Computed values

Formula; Symmetry; Functional; Remark; Formation energy referenced to the I222 phases of SrAg2GeS4 and CaAg2GeS4 [meV per atom]
SrCaAg4Ge2S8; P222; MS2; doubtful: it includes the strain energy of another functional's geometry; 2.074